[LAK] monoclinic Ta₂NiSe₇ (C2/m), r2SCAN structure, axes b < a < c (remark: without dispersion, so weakly bound layers or chains may lie too far apart; its Fermi surface is small, so slight doping could change this greatly): resistivity × mean free path (constant MFP, based on direction-averaged conductivity) = 150 ×10⁻¹⁶ Ω m²
[LAK] tetragonal YPt₂Si₂ (I4/mmm) (remark: not checked against measurements; the lattice has imaginary phonons at 295 K in one or more functionals): ρ₀λ product along a (constant mean free path approximation) = 12.7 ×10⁻¹⁶ Ω m², c-axis ρ₀λ figure of merit in the constant-mean-free-path approximation = 9.13 ×10⁻¹⁶ Ω m², product of bulk resistivity and electron mean free path, averaged over current directions, with constant mean free path = 11.2 ×10⁻¹⁶ Ω m²